Computed values

At the r²SCAN level, YHo₂Cs₃Se₆ (C2/m, monoclinic) (remark: not the ground state; doubtful: it includes the strain energy of another functional's geometry) shows a ΔE_mix vs. R3̄m HoCsSe₂ and R3̄m YCsSe₂ of 7.177 meV atom⁻¹.

At the LDA level, a neutral Sc vacancy in LaScZn₂ (P4/mmm, tetragonal) (32-atom simulation cell, with respect to the elemental phases) (remark: doubtful: it includes the strain energy of another functional's geometry) shows a formation enthalpy of 2.35 eV.

At the PET-OMAD-S (machine-learned potential) level, MgZn₃Mo₄O₁₆ (C2, monoclinic) shows a VRH shear modulus G of 32.81 GPa, an aggregate Young's modulus Y (VRH) of 91.38 GPa, a maximum zone-centre phonon frequency ω_max of the modelled cell of 859.7 cm⁻¹, a ΔE_mix vs. P2/c ZnMoO₄ and P2/c MgMoO₄ of -0.264 meV atom⁻¹, a polycrystalline Poisson's ratio ν (Hill average) of 0.393 and a speed of sound (longitudinal, polycrystalline) of 5.820 km s⁻¹.

At the rMS-RPBEl level, a W-on-Ga substitution in hexagonal Mn₃Ga (1 in every 6 substituted) (remark: not the ground state; doubtful) shows an electronic DOS in a window of about ±0.4 eV centered on the Fermi energy of 0.806 states/eV per atom, a spin polarization near the Fermi level of -43.41 %, a total spin moment per cell of 60.04 Bohr magnetons and a highest spin magnetic moment among all atomic sites of 3.433 Bohr magnetons.

At the r²SCAN+rVV10+SOC level, a Ga-on-Al substitution (site 2 of 3) in FeAl₆ (Cmcm, orthorhombic) (1 in every 24 substituted) shows an electronic DOS in a window of about ±0.4 eV centered on the Fermi energy of 0.312 states/eV per atom.

At the LDA level, a sheet of lithium hafnium chloride (R3̄, rhombohedral) (layer count 2) shows an electron affinity (EA) of 4.55 eV.

According to MACE-MPA-0 (machine-learned potential), a Si-on-Ge substitution in HfTaGe (I4/mmm, tetragonal) (1 in every 10 substituted) has a substitution energy of -0.30 eV.

At the PBEsol+DMFT level, Ru substituting for Fe in Mn2FeNi (P4/mmm) (1 in 8) shows a largest screened d-shell local moment in the paramagnetic phase of 3.306 Bohr magnetons and a maximum instantaneous local moment of a d shell of 3.522 Bohr magnetons.

According to PET-OMat-S (machine-learned potential), the ordered CoGe₀.₂Si₀.₈(110) surface (P4/m, tetragonal) (18.1 Å thin film) has a surface energy of 0.78 J m-2.

According to HSE, a neutral Se vacancy in CuAsSe (Pnma, orthorhombic) (simulation box of 24 atoms) has an electronic DOS in a window of about ±0.4 eV centered on the Fermi energy of 0.058 states/eV per atom.

According to r²SCAN, the (001) surface of ThCrS3 (Pnma) (8.8 Å film) (remark: not the ground state) has an ionization potential of 4.68 eV.

According to r²SCAN+rVV10, Li2CoSnS4 (Pc) has a highest spin magnetic moment among all atomic sites of 2.462 Bohr magnetons.

At the GGA-PBEsol level, Ti₄Fe₄CoIr₃In₄ (P4̄3m, cubic) shows an electronic DOS in a window of about ±0.4 eV centered on the Fermi energy of 0.408 states/eV per atom, a spin polarization near the Fermi level of 5.81 % and a highest spin magnetic moment among all atomic sites of 0.344 Bohr magnetons.

According to TM, the MgZn₂Al₂(100) surface (I4/mmm, tetragonal) (9.7 Å thin film) has a calculated electronic band gap of 0.00 eV.

According to r²SCAN, the WPd₃Cu₂(110) surface (P4/mmm, tetragonal) (7.8 Å thin film) has a vacuum work function of 4.69 eV.

At the LDA level, the Ag₂Al(010) surface (Cm, monoclinic) (4.4 Å thin film) shows a vacuum work function of 4.37 eV.

According to PET-OMat-S (machine-learned potential), a neutral Pt-on-Ni antisite defect (next to 5 Ni, 5 Pd and 1 Pt) in PtPdNi₃ (C2/m, monoclinic) (30-atom simulation cell, with respect to the elemental phases) has a formation enthalpy of -0.15 eV.

At the HSE06+D3 level, a sheet of HfSn₂PtSe₈ (Cm, monoclinic) (layer count 2) shows an energy of cleavage of 0.23 J m-2.

At the HSE level, an Al-on-Zn substitution in Cs₂ZnP₂Se₆ (P1̄, triclinic) (1 in every 4 substituted) shows a calculated widest band gap in the vicinity of the Fermi level of 1.160 eV, a calculated energy separation between the highest filled and lowest empty states of 1.115 eV, a total spin moment per cell of 1 Bohr magnetons and a highest spin magnetic moment among all atomic sites of 0.236 Bohr magnetons.

According to r²SCAN+rVV10, a sheet of Sb₃Se₄ (R3̄m, rhombohedral) (1-layer slab) (remark: doubtful) has a vacuum work function of 4.57 eV.

At the GGA-PBEsol level, an In-on-Ge substitution in La₄GeAs₂ (I4̄2d, tetragonal) (1 in every 4 substituted) shows a substitution energy of 1.25 eV.

According to r²SCAN+rVV10, Au substituting for Ni in RhNiP (P4/nmm) (1 in 8) has a substitution energy of 3.07 eV.

At the SevenNet-0 (machine-learned potential) level, a Cl-on-O substitution (site 2 of 4) in Ti₃SnO₈ (P2, monoclinic) (1 in every 32 substituted) shows a substitution energy of 2.62 eV.

At the r²SCAN level, a neutral Mg vacancy (site 1 of 2) in Mg4CdZnO6 (C2/m) (24-atom cell) shows a calculated widest band gap in the vicinity of the Fermi level of 2.677 eV and a calculated energy separation between the highest filled and lowest empty states of 0.000 eV.

At the GGA-PBEsol level, an In-on-Al substitution in LuAP (Imma, orthorhombic) (1 in every 8 substituted) shows a calculated widest band gap in the vicinity of the Fermi level of 4.240 eV and a calculated energy separation between the highest filled and lowest empty states of 4.240 eV.

According to HSE, the Au₃CuIn₂Sn₆(101̄0) surface (P3̄m1, trigonal) (7.6 Å thin film) has an electronic DOS in a window of about ±0.2 eV centered on the Fermi energy of 0.288 states/eV per atom.

At the PET-OMat-S (machine-learned potential) level, tantalum phosphide (I4₁md, tetragonal) shows a cell volume per atom of 15.9 Å^3/atom.

According to SevenNet-l3i5 (machine-learned potential), the SrCu₂As₂(100) surface (P4/nmm, tetragonal) (10.6 Å thin film) has a surface energy of 0.56 J m-2.

According to HSE, a Se-on-As substitution in AgIn₃As₂S₂ (P4̄m2, tetragonal) (1 in every 8 substituted) (remark: doubtful: it includes the strain energy of another functional's geometry) has a substitution energy of 0.24 eV.

In experiments on SiO2 (phase not stated), the mean surface energy is 0.307 J/m² (silica). At the SCAN+rVV10 level, the α-cristobalite silica(001) surface (10.6 Å thin film) (remark: doubtful: it includes the strain energy of another functional's geometry) shows a surface energy of 2.23 J m-2.

According to LDA, a neutral Li vacancy in Li2PdBr6 (P-31m) (27-atom cell) (remark: doubtful) has a total spin moment per cell of 0.211 Bohr magnetons and a highest spin magnetic moment among all atomic sites of 0.021 Bohr magnetons.

According to GGA-PBEsol, Ca substituting for Cu (site 1 of 2) in Cu3AsSe4 (I-42m) (1 in 12) has a substitution energy of -2.33 eV.